Computed values

When a bromine atom occupying an oxygen lattice site in ferroelectric lithium metatantalate is calculated with DD-RSH-CAM, the shortest Br–Li separation, defect charge 0 is 2.29 angstrom and the Br dopant offset from the lattice site at q = 0 is 0.38 angstrom.